| formula | symmetry | system | theory | remark | result |
|---|---|---|---|---|---|
| Sc5NCl8 | C2/m | neutral scandium vacancy (12-fold site), periodic cell with 28 atoms | PBEsol | doubtful | total spin magnetic moment of the cell 0.364 μ_B; maximum site-projected spin moment 0.034 μ_B |
| Al2BP2As(100) slab | I-4m2 | 7.3 Å slab | optB86b-vdW | - | E_vac − E_CBM 4.87 eV |